{"formula": "Y2Ni4InGe3", "sg": "P-4m2", "xc": "r²SCAN", "occupation n_5p per In atom": 2.3, "indium 5p band centre (filled states only, Fermi level at zero) [eV]": -3.74, "occupation n_4s per Ge atom": 1.4, "germanium 4s band centre (filled states only, Fermi level at zero) [eV]": -9.20, "occupation n_4p per Ge atom": 3.1, "germanium 4p band centre (filled states only, Fermi level at zero) [eV]": -3.45}
{"formula": "lanthanum orthotellurate (La2TeO6)", "sg": "P21/c", "xc": "r²SCAN", "mean atomic volume [Å³/atom]": 15.4}
{"formula": "Ta2Ge", "sg": "I4/mcm", "xc": "r²SCAN", "C11 [GPa]": 321, "C12 [GPa]": 174, "C13 [GPa]": 166, "C33 [GPa]": 284, "C44 [GPa]": 122, "C66 [GPa]": 121}
{"formula": "Zr3Pt3Zn2Al", "sg": "Amm2", "xc": "r²SCAN", "density of states at the Fermi level with spin-orbit coupling [per eV per atom]": 0.53, "atomization energy per atom with SOC [eV per atom]": 5.29}